Calculated properties

binary-encounter-Bethe (BEB) theory on G0W0 levels//ωB97X-D3(BJ) predicts that gaseous HOI (name: hypoiodous acid) (remark: not checked against measurements) has an electron-impact ionization rate coefficient (Maxwellian electrons, kT = 2 eV) of 2.8e-16 m³/s, an electron-impact ionization rate coefficient (Maxwellian electrons, kT = 3 eV) of 2.1e-15 m³/s, an electron-impact ionization rate coefficient (Maxwellian electrons, kT = 5 eV) of 1.2e-14 m³/s and an electron-impact ionization rate coefficient (Maxwellian electrons, kT = 10 eV) of 5.6e-14 m³/s.
binary-encounter-Bethe (BEB) theory on Hartree-Fock orbitals with an ωB97M-V threshold gives gaseous MgPh2 (name: diphenylmagnesium) (remark: not checked against measurements) an electron-impact ionization rate coefficient (Maxwellian electrons, kT = 2 eV) of 1.5e-15 m³/s, an electron-impact ionization rate coefficient (Maxwellian electrons, kT = 3 eV) of 9.7e-15 m³/s, an electron-impact ionization rate coefficient (Maxwellian electrons, kT = 5 eV) of 5.1e-14 m³/s and an electron-impact ionization rate coefficient (Maxwellian electrons, kT = 10 eV) of 2.3e-13 m³/s.
binary-encounter-Bethe (BEB) theory on G0W0 levels//ωB97X-D3(BJ) gives gaseous SiEt (name: ethylsilicon) (remark: not checked against measurements) an electron-impact ionization rate coefficient (Maxwellian electrons, kT = 2 eV) of 9e-16 m³/s, an electron-impact ionization rate coefficient (Maxwellian electrons, kT = 3 eV) of 4.7e-15 m³/s, an electron-impact ionization rate coefficient (Maxwellian electrons, kT = 5 eV) of 2.2e-14 m³/s and an electron-impact ionization rate coefficient (Maxwellian electrons, kT = 10 eV) of 9.1e-14 m³/s.
binary-encounter-Bethe (BEB) theory on G0W0 levels//ωB97X-D3(BJ) predicts that gaseous SnF(NH2) (name: amidofluorotin) (remark: not checked against measurements) has an electron-impact ionization rate coefficient (Maxwellian electrons, kT = 2 eV) of 2.4e-16 m³/s, an electron-impact ionization rate coefficient (Maxwellian electrons, kT = 3 eV) of 1.9e-15 m³/s, an electron-impact ionization rate coefficient (Maxwellian electrons, kT = 5 eV) of 1.2e-14 m³/s and an electron-impact ionization rate coefficient (Maxwellian electrons, kT = 10 eV) of 5.7e-14 m³/s.